fcc Ir(110) surface with one N adatom per surface cell, surface cell area 125 Å² | LAK + Boltzmann transport (remark: the same calculation in r2SCAN missed its lab check) | diffuseness 1 - p of electron scattering (share of drift momentum lost, 0 if specular): 0.591 | added resistivity times thickness per surface of a thick film (averaged over current directions): 4.19 μΩ cm nm | added resistivity times thickness per surface of a thick film (current along [1-10]): 3.23 μΩ cm nm | added resistivity times thickness per surface of a thick film (current along [001]): 5.15 μΩ cm nm | diffuse-scattering cross-section per defect: 13.5 Å² | rise in resistivity times thickness over the clean surface's, scaled to one defect per nm²: 0.95 μΩ cm nm
dissociation of adsorbed AlHI2 into adsorbed AlI2 and H on the Al/Ir-terminated IrAl(110) surface | RPBE//rev-vdW-DF2 (remark: a bond is so stretched that an adsorbate may be little more than its pieces) | activation barrier from the adsorbed reactant: 0.18 eV
non-crystalline InGaZnO4 formed by cooling at 270 kelvin per picosecond, In atom (neighbours O at 2.00, 2.05 and 2.15 Å; nearest metal Zn at 3.01 Å; 1.62 Å from the defect) with the most spin in its sphere at an O vacancy (charge +1; the missing O was bonded to 1 In and 3 Zn; nearest metals In at 1.6 Å, Zn at 1.9 Å, Zn at 2.3 Å, Zn at 2.4 Å and Ga at 3.6 Å) | r²SCAN (remark: a learned potential made the glass; this form is never the stable one in HSE06) | net s spin on the atom (in its PAW sphere): 0.069 electrons | net p spin on the atom (in its PAW sphere): 0.073 electrons | net d spin on the atom (in its PAW sphere): 0.009 electrons
monoclinic (P21/c) HfO2 with Lu on 6.25% of the cation sites and compensating vacancies on 1.56% of the O sites, stress-free, one quasi-random Hf30Lu2O63 cell | HSE06 | mean static permittivity (at fixed strain): 16.7 | lowest principal static permittivity (at fixed strain): 14.3 | middle principal static permittivity (at fixed strain): 17.3 | highest principal static permittivity (at fixed strain): 18.6